{"compound": "5-layer stack of BN in Ab Ca Ab Ca Ac stacking", "system": "stacking sequence read from the bottom up, capital letters denote anions", "method": "r²SCAN+rVV10", "remark": "not checked against measurements", "mean electrostatic potential at layer 2's atoms minus layer 1's (from the bottom) [mV]": -90.3, "electron transfer upward from layer 1 to layer 2 [×10¹² cm⁻²]": 2.99, "mean electrostatic potential at layer 3's atoms minus layer 2's (from the bottom) [mV]": 118.2, "electron transfer upward from layer 2 to layer 3 [×10¹² cm⁻²]": -3.28, "mean electrostatic potential at layer 4's atoms minus layer 3's (from the bottom) [mV]": -118.9, "electron transfer upward from layer 3 to layer 4 [×10¹² cm⁻²]": 3.25}
{"compound": "a 4-layer stack of InSe in AbbA BccB CaaC AbbA stacking", "system": "sites lettered from the bottom, anions in capitals", "method": "optB86b-vdW", "remark": "not checked against measurements", "mean electrostatic potential at layer 2's atoms minus layer 1's (from the bottom) [mV]": 11.8, "mean electrostatic potential at layer 3's atoms minus layer 2's (from the bottom) [mV]": -6.5, "mean electrostatic potential at layer 4's atoms minus layer 3's (from the bottom) [mV]": -27.0}
{"compound": "3-layer stack of MoSi2N4 in AbBcBbA CaAbAaC AcCbCcA stacking", "system": "stacking sequence read from the bottom up, capital letters denote anions", "method": "HSE06 on r²SCAN+rVV10 geometries", "remark": "not checked against measurements", "mean electrostatic potential at layer 2's atoms minus layer 1's (from the bottom) [mV]": -117.0, "mean electrostatic potential at layer 3's atoms minus layer 2's (from the bottom) [mV]": -5.2}
{"compound": "few-layer WSe₂ (4 layers, stacking order AbA CaC AcA CbC)", "system": "stacking sequence read from the bottom up, capital letters denote anions", "method": "DFT-LDA", "remark": "not checked against measurements", "mean electrostatic potential at layer 2's atoms minus layer 1's (from the bottom) [mV]": 76.6, "mean electrostatic potential at layer 3's atoms minus layer 2's (from the bottom) [mV]": 0.0, "mean electrostatic potential at layer 4's atoms minus layer 3's (from the bottom) [mV]": -76.6}
{"compound": "4-monolayer-thick MoSe₂ film stacked AbA/BcB/CbC/BaB from bottom to top", "system": "stacking sequence read from the bottom up, capital letters denote anions", "method": "r²SCAN+rVV10", "remark": "not checked against measurements", "mean electrostatic potential at layer 2's atoms minus layer 1's (from the bottom) [mV]": -39.7, "electron transfer upward from layer 1 to layer 2 [×10¹² cm⁻²]": 1.40, "mean electrostatic potential at layer 3's atoms minus layer 2's (from the bottom) [mV]": -1.8, "electron transfer upward from layer 2 to layer 3 [×10¹² cm⁻²]": -0.02, "mean electrostatic potential at layer 4's atoms minus layer 3's (from the bottom) [mV]": -54.2, "electron transfer upward from layer 3 to layer 4 [×10¹² cm⁻²]": 1.56}
{"compound": "4L WS₂ (AbA BaB AbA BaB)", "system": "stacking sequence read from the bottom up, capital letters denote anions", "method": "rev-vdW-DF2", "remark": "not checked against measurements", "mean electrostatic potential at layer 2's atoms minus layer 1's (from the bottom) [mV]": 8.1, "mean electrostatic potential at layer 3's atoms minus layer 2's (from the bottom) [mV]": 0.0, "mean electrostatic potential at layer 4's atoms minus layer 3's (from the bottom) [mV]": -8.1}
{"compound": "a 4-layer stack of MoS2 in AbA BcB CaC AbA stacking", "system": "sites lettered from the bottom, anions in capitals", "method": "DFT-LDA", "remark": "not checked against measurements", "mean electrostatic potential at layer 2's atoms minus layer 1's (from the bottom) [mV]": -68.5, "mean electrostatic potential at layer 3's atoms minus layer 2's (from the bottom) [mV]": -83.1, "mean electrostatic potential at layer 4's atoms minus layer 3's (from the bottom) [mV]": -96.4}
{"compound": "4-layer stack of GaS in AbbA BccB AbbA BccB stacking", "system": "stacking sequence read from the bottom up, capital letters denote anions", "method": "r²SCAN+rVV10", "remark": "not checked against measurements", "mean electrostatic potential at layer 2's atoms minus layer 1's (from the bottom) [mV]": -4.5, "electron transfer upward from layer 1 to layer 2 [×10¹² cm⁻²]": 0.50, "mean electrostatic potential at layer 3's atoms minus layer 2's (from the bottom) [mV]": 11.1, "electron transfer upward from layer 2 to layer 3 [×10¹² cm⁻²]": -0.54, "mean electrostatic potential at layer 4's atoms minus layer 3's (from the bottom) [mV]": -17.0, "electron transfer upward from layer 3 to layer 4 [×10¹² cm⁻²]": 0.55}
{"compound": "3-layer stack of GaSe in AbbA CaaC AccA stacking", "system": "stacking sequence read from the bottom up, capital letters denote anions", "method": "rev-vdW-DF2 with spin-orbit coupling", "remark": "not checked against measurements", "mean electrostatic potential at layer 2's atoms minus layer 1's (from the bottom) [mV]": 36.1, "mean electrostatic potential at layer 3's atoms minus layer 2's (from the bottom) [mV]": -11.7}
{"compound": "3-layer stack of WSi2N4 in AbBcBbA BcCaCcB AbBcBbA stacking", "system": "stacking sequence read from the bottom up, capital letters denote anions", "method": "optB86b-vdW", "remark": "not checked against measurements", "mean electrostatic potential at layer 2's atoms minus layer 1's (from the bottom) [mV]": 138.4, "mean electrostatic potential at layer 3's atoms minus layer 2's (from the bottom) [mV]": -138.4}
{"compound": "a stack of α-In2Se3-type Ga2Se3 (fourfold side down), α-In2Se3-type Ga2Se3 (fourfold side down) and α-In2Se3-type Ga2Se3 (fourfold side up) (bottom to top) in AbBcA BaAcB AcBbA stacking", "system": "sites lettered from the bottom, anions in capitals", "method": "rev-vdW-DF2 with spin-orbit coupling", "remark": "not checked against measurements; rough, as the gap is nearly or fully closed", "mean electrostatic potential at layer 2's atoms minus layer 1's (from the bottom) [mV]": -842.3, "mean electrostatic potential at layer 3's atoms minus layer 2's (from the bottom) [mV]": 31.3}
{"compound": "a stack of α-In2Se3 (fourfold side down), α-In2Se3 (fourfold side down) and α-In2Se3 (fourfold side up) (bottom to top) in AbBcA BcCaB CbAaC stacking", "system": "sites lettered from the bottom, anions in capitals", "method": "DFT-LDA", "remark": "not checked against measurements; rough, as the gap is nearly or fully closed", "mean electrostatic potential at layer 2's atoms minus layer 1's (from the bottom) [mV]": -888.6, "mean electrostatic potential at layer 3's atoms minus layer 2's (from the bottom) [mV]": 129.2}